harmonic transition-state theory on RPBE//rev-vdW-DF2 run on *Al(N(CH3)2)2F → *Al(N(CH3)2)2 + *F on CoAl(110) (Al/Co termination) finished: log10 of the forward rate constant in s⁻¹ (200 °C) = 4.6, log10 of the forward rate constant in s⁻¹ (300 °C) = 6.3, log10 of the forward rate constant in s⁻¹ (400 °C) = 7.5, log10 of the backward rate constant in s⁻¹ (300 °C, per site at unit coverages) = 13.1, log10 of the reaction probability per collision from the gas (300 °C) = -4.6
HSE06 run on F on O's site in amorphous In-Ga-Zn oxide (In:Ga:Zn = 4:1:1), at an O site originally bonded to In at 2.08 Å, In at 2.12 Å, In at 2.13 Å, Fermi level at the conduction band minimum, against ½F2 and ½O2 (remark: a learned potential made the glass; not checked against measurements; one site in one model; the ion has left its site, so it's more like an interstitial near a neutral vacancy; includes a lasting rearrangement of the glass) finished: formation energy (charge -1) = 0.10 eV
LDA run on layer-ordered wurtzite AlN with Sc on 50% of cation sites, filling one basal plane after the next adjacent one, stress-free, Al24Sc24N48 cell (remark: the same calculation in r2SCAN+rVV10 missed its lab check) finished: electromechanical coupling kt² = 15.4 %
RPBE on r²SCAN+rVV10 geometries run on Ag on free-standing pristine 1L 1H-MoS2 under +2% biaxial strain (tensile) (remark: not checked against measurements) finished: barrier to pass through the sheet from where it lands = 5.20 eV
LDA on r²SCAN+rVV10 geometries run on substrate-free Hf0.5Zr0.5O2 film 3 cation layers thick, cut parallel to the (111) plane of the non-polar Pbcn crystal, indexed on a 4.9 × 5.7 × 5.2 Å cell, Hf and Zr in alternate planes, bare (remark: not checked against measurements) finished: energy of the crystal that it was cut from relative to the bulk monoclinic (P21/c) phase = 194.4 meV per cation
r²SCAN+rVV10 run on clean (111) surface of iridium, C atom (in C10H8Ru; bonded to H, 2 C and Ru; C-C 1.42 to 1.45 Å, C-Ru 2.21 Å; one of 4 alike) of reacted RuCp2 (split into C10H8Ru (on Ir) and 2 × H (on Ir)), coverage 0.98 per nm² (remark: other products may be lower) finished: bond length C-H = 1.08 Å, height above the adsorbate-free surface's top heavy atom = 2.9 Å
rev-vdW-DF2 with HSE06 band edges run on B3 AlAs, Pd replacing Al (Pd_{Al}), with the pure elements as reservoirs (remark: not checked against measurements) finished: formation energy with Fermi level in mid gap = 2.54 eV, most stable charge with Fermi level in mid gap = 0.00 e
r²SCAN+rVV10 run on a shorted capacitor of tetragonal (P4mm) BaTiO3 (001) between Rh-ended RhAl(001) electrodes, 16 cation planes thick, ending in TiO2 below and BaO above, CsCl-type RhAl strained to fit the film, abrupt single-domain model, polarized toward the top interface, at the interface that the polarization points away from (remark: not checked against measurements; the electrode is strained by up to 5.7%) finished: distance from the film's outermost cations to the electrode's first plane = 2.19 Å, buckling of the electrode's first plane = 0.01 Å, Bader charge of the nearer half of the electrode = 1.70 e/nm², mean Bader charge of the film's outermost O = -1.19 e, greatest height of the film's O beyond its outermost cations = 0.11 Å
HSE06 run on a regular C-C bond with added F near the interface of SiO2 on the polar faces of 4H-SiC (model 4), 1.1 Å into the 4H-SiC from interface 1, the Si face, (0001), of 4H-SiC against SiO2 (remark: one site in one model; the passivant doesn't stay bonded at the defect; the defect moves or rebonds away from this site; not checked against measurements) finished: binding energy (positive if bound) relative to a free F atom (charge 0 before and after) = 1.89 eV
HSE06 on r²SCAN geometries (VASP) run on GaP (F-43m), Sn substituting for Ga at the (110) antiphase boundary, after sliding sideways from the ideal structure, charge +1 (remark: not checked against measurements) finished: segregation energy (on the site nearest the fault plane, negative if bound) = -0.324 eV
RPBE at r²SCAN's lattice run on 4H-SiC, N–O defect pair (N_{i}–O_{i}), 4H polytype, charge +1, Cs symmetry, local vibrational mode: the 2nd highest of 5 found about its light atoms finished: harmonic wavenumber = 1089 cm-1
transition-state theory on ωB97M-V//PBE0-D3(BJ) run on the gas-phase reaction InH2(NEtMe) → InH2(NHMe) + C2H4 (remark: not checked against measurements) finished: log10 of the high-pressure rate constant in s⁻¹ (200 °C) = -17.2, log10 of the high-pressure rate constant in s⁻¹ (300 °C) = -11.8, log10 of the high-pressure rate constant in s⁻¹ (400 °C) = -8.0
r²SCAN run on MgCu4In (F-43m) (remark: not checked against measurements) finished: share of the projected density of states at the Fermi level (In p orbitals) = 39 %
a mean-field microkinetic model on optB88-vdW//rev-vdW-DF2 (worse than guessing on published processes) run on Rh(CH2CHCH2)(CO)2 + O2 + NH3 thermal ALD of Rh on an Rh(111) substrate, reactants dosed in the order listed, doses: 10 Pa for 2 s then 100 Pa for 10 s then 100 Pa for 10 s, with 5 s purges (remark: this model missed its lab check; depends on steps whose barriers are unknown; the model has no sink for the precursor's carbon, so any that stays limits growth; no sign that the precursor is stable) finished: highest temperature of the ALD window (scanned from 50 to 400 °C) = 225 °C
LAK on r²SCAN geometries run on amorphous InGaZnO4, O atom (bonded to 2 In and 1 Zn; 3.47 Å from the defect) at interstitial H (charge -1; as H on metal; nearest metals Zn at 1.6 Å, Zn at 1.7 Å, Zn at 3.0 Å, Ga at 3.1 Å and Zn at 3.2 Å) (remark: such values missed their lab check; a learned potential made the glass; usually not the lowest form at this charge) finished: quadrupole coupling C_Q of ¹⁷O = 2.92 MHz
GGA-PBEsol run on MoSi2, step along [1-11] on the (110) surface, C11b structure, unreconstructed, one layer high, from the vicinal (4 3 -1) surface with terraces 13.7 Å wide, lowest-energy edge termination in PBEsol at midway chemical potentials, whose least coordinated atom is Si with 5 neighbours, stoichiometric, for the Mo atom with 7 neighbours within 3.13 Å finished: outward displacement from the bulk site (normal to the vicinal surface) = -0.11 Å, mean change in its bond lengths from the bulk = -2.2 %, centre of its occupied d states (relative to the Fermi level) = -2.28 eV